aqueous [Bi(H3SiO4)(OH)(H2O)5]⁺, pentagonal bipyramidal, singlet, ligand bound by 1 O, protonated at O ×3; ligand, in any protonation state: silicate by ωB97M-V/SMD//B3LYP-D4 with 12 explicit outer waters => net IAO charge on the outer-sphere waters 0.32 e
2H-MoS2 (space group P63/mmc), C on S's site next to a vacancy of S, 2H polytype, at the measured lattice, charge -1, Cs but nearly C3v symmetry, local vibrational mode: the 2nd highest of 3 by DFT-r2SCAN => change in harmonic wavenumber when the defect's carbon-12 atom is replaced by carbon-13 -26.3 cm^-1
Si–N bond cleavage in Si(NHSiH$_3$)(NH$_2$)$_2$-NHSiH$_3$ (a silicon nitride cluster model) by HF$_2$⁻ with NH$_4$⁺ in aqueous solution, 3 further explicit waters, etchant at 1 mol/L, its parts already together, associative path by ωB97M-V/SMD//B3LYP-D4 (remark: this method missed its lab check) => E$_{el}$(INT3, adduct) − E$_{el}$(separated reactants) -129.5 kJ mol⁻¹, relative electronic energy of the H-transfer transition state TS4 (separated reactants as zero) -96.7 kJ mol⁻¹, electronic energy ΔE of the fourth reaction intermediate (adduct) referenced to infinitely separated reactants -98.6 kJ mol⁻¹, electronic energy of TS5 relative to separated reactants, H transfer -81.7 kJ mol⁻¹, electronic energy of adduct intermediate I5 measured from the separated-reactant limit -92.4 kJ mol⁻¹, electronic energy of the sixth transition state relative to the separated reactants, Si-N breaks -73.5 kJ mol⁻¹
a-InGaZnO (In:Ga:Zn = 1:1:2), Zn atom (neighbours O at 1.86, 1.98 and 2.02 Å; H at 1.63 Å; nearest metal Ga at 2.90 Å; 1.63 Å from the defect) at interstitial H (charge -1; as H on metal; nearest metals Zn at 1.6 Å, In at 1.9 Å, Ga at 2.5 Å, Ga at 3.0 Å and Ga at 3.4 Å) by LAK ΔSCF on r²SCAN geometries (remark: not checked against measurements; a learned potential made the glass; usually not the lowest form at this charge; includes a lasting rearrangement of the glass; without the cell's charged background, about 0.2 eV higher per unit of positive charge) => Zn 2p core-level shift (CLS) from the mean Zn binding energy in the pristine film -0.23 eV
MoO$_2$I$_2$* + H* → MoO$_2$I* + HI* on Mo(321) predosed to 10.8 H per nm², 1.11 nm² cell by r²SCAN+rVV10//rev-vdW-DF2 (remark: the same calculation in rev-vdW-DF2 missed its lab check on clean surfaces' barriers; the layer rearranges into a higher form than its reference, and a lower one may exist; it may split as it lands; the path's real top is probably higher; only an estimate, as no saddle converged) => transition-state energy relative to the separately adsorbed reactants 2.28 eV
initially bare amorphous InGaZnO4, then modified (added HBr: 1.7 per nm²), recoil ejection of Br from the surface, kick along the outward normal to the Br atom, which has 1 Br-Ga bond to the surface and lies 0.52 Å below the highest atom, 1.16 nm² cell at 0 K by r²SCAN molecular dynamics (remark: not checked against measurements; a learned potential made the glass) => minimum recoil energy for ejection 4.86 eV, ratio of the recoil energy threshold to the removal energy with atoms held fixed 1.23
indium zinc oxide (amorphous, 5 In per 1 Zn), O atom (bonded to 4 In at 2.18 to 2.31 Å), defect-free, quenched sample 4 by DFT-r2SCAN (remark: such values missed their lab check; a learned potential made the glass) => ¹⁷O QCC (C_Q) -0.96 MHz, electric field gradient asymmetry parameter 0.70
intergranular diffusion of Ti along the Σ5 (210)[001] symmetrical tilt boundary in fcc Ir by DFT-PBEsol (remark: the same calculation in r2SCAN missed its lab check) => ΔE for moving the solute from its most stable bulk Ir site to the segregation site (negative = downhill) -0.12 eV